Computed values

At the r²SCAN on r²SCAN+rVV10 geometries level, a surface N atom (bonded to 2 H and Ga, and to Hf of the adsorbate; 0.1 Å above the adsorbate-free surface's top heavy atom) beside the adsorbed product of the step N-H* + HfCl4 → N-HfCl3* + HCl on (NH₂ + H)/GaN(10-10) (one Ga-NH₂ bond per top Ga, one N-H bond per top N) (coverage 1.01 per nm²) (remark: the product may have lower forms) shows a Bader charge on N in the ground state of -1.40 e and a net Bader charge of the core-ionized nitrogen atom, core-hole charge included of -1.35 e.
At the r²SCAN on r²SCAN+rVV10 geometries level, an N atom (in a molecule with no bond to the surface; bonded to 2 H and C; accepting an H bond from O, donating an H bond to O) of intact adsorbed (3-aminopropyl)triethoxysilane on α-cristobalite SiO₂(101) surface with 4.9 single silanol groups per nm² (coverage 0.61 per nm²) shows a Bader charge on N in the ground state of -1.20 e, a net Bader charge of the core-ionized nitrogen atom, core-hole charge included of -1.25 e and a ΔN_Bader of the adsorbate (core-hole state minus ground state, overestimates charge transfer) of 0.12.
At the r²SCAN level, N on O's site next to O on N's site in Si2N2O (Cmc21) (charge 0, atom: N with 2 Si at 1.59 to 1.63 Å, part of the defect) shows a ground-state Bader charge of N of -2.22 e and a Δq_Bader(N) relative to the pristine bulk of 0.09 e.
At the r²SCAN on r²SCAN+rVV10 geometries level, a surface N atom (bonded to 2 H and Si, and to Hf of the adsorbate; level with the adsorbate-free surface's top heavy atom; one of 2 alike) beside intact adsorbed HfCl4 on NH₂/H-terminated Si(100)-(2×1) (one of each per dimer, all NH₂ on the same side of the dimer row) (coverage 0.85 per nm²) shows a Bader charge on N in the ground state of -1.62 e and a net Bader charge of the core-ionized nitrogen atom, core-hole charge included of -1.48 e.
At the r²SCAN level, a silicon–nitrogen defect pair (Si_Hf–Nᵢ) in monoclinic hafnium oxide (P2₁/c) (charge -1, on the O site with 4 Hf at 2.14 to 2.25 Å, atom: N with 1 O at 1.45 Å, 1 Si at 1.76 Å and 2 Hf at 2.22 to 2.57 Å, part of the defect) shows a ground-state Bader charge of N of -1.11 e.
At the r²SCAN on r²SCAN+rVV10 geometries level, an N atom (bonded to H and 2 C) of intact adsorbed imidazole on bare TiN(100) (coverage 0.86 per nm²) shows a Bader charge on N in the ground state of -1.33 e.
According to r²SCAN on r²SCAN+rVV10 geometries, an N atom (in C9H24NO3Si, which has no bond to the surface; bonded to 3 H and C; donating an H bond to O) of reacted (3-aminopropyl)triethoxysilane (turned into C9H24NO3Si (with H from the slab, with no bond to the surface)) on H/Ru(0001) (1 ML, fcc hollow) (coverage 0.63 per nm²) (remark: other products may be lower; a charge-transfer final state, so the main line may lie higher) has a net Bader charge of the core-ionized nitrogen atom, core-hole charge included of -1.37 e and a ΔN_Bader of the adsorbate (core-hole state minus ground state, overestimates charge transfer) of 0.46.
According to r²SCAN on r²SCAN+rVV10 geometries, an N atom (bonded to 2 C) of intact adsorbed 1,2,4-triazole on bare Cu(111) surface (coverage 1.14 per nm²) has a Bader charge on N in the ground state of -1.24 e.